DFT results

Task: estimate the r2SCAN+rVV10 result for the reaction [C2H5O]* + HfCl4 → Cl* + [C2H5O]HfCl3 at a full inhibitor layer of ethanol (bound by EtOH → C2H5O* + ½ H2; 6.7 per nm²) on pristine W(110) (slab cell with a surface area of 1.48 nm²) (remark: an unconfirmed saddle).
Answer: Bader charge on the reacting W atom in the transition state 0.22 e, Bader charge on the reacting O atom in the transition state -1.20 e, Bader charge on the reacting Hf atom in the transition state 2.41 e and Bader charge on the reacting Cl atom in the transition state -0.64 e